Crystal & Space group & Theory & Result \\
\hline
Al1 In1 N4 Sc2 & Pm & PET-OMAD-S (machine-learned potential) & isotropic shear modulus μ (Hill approximation) 51.23 GPa; Hill Young's modulus E_H 137.4 GPa; polycrystalline Poisson's ratio ν (Hill average) 0.341; longitudinal sound velocity v_l (polycrystalline) 6.898 km s⁻¹; transverse wave speed c_T in a polycrystalline solid 3.388 km s⁻¹; Debye temperature from elastic wave velocities 477.1 K \\
Cs1 I8 Rb3 & Cm & DFT (r2SCAN) & isotropic shear modulus μ (Hill approximation) 2.54 GPa; Hill Young's modulus E_H 6.91 GPa; polycrystalline Poisson's ratio ν (Hill average) 0.363; longitudinal sound velocity v_l (polycrystalline) 1.804 km s⁻¹; transverse wave speed c_T in a polycrystalline solid 0.836 km s⁻¹ \\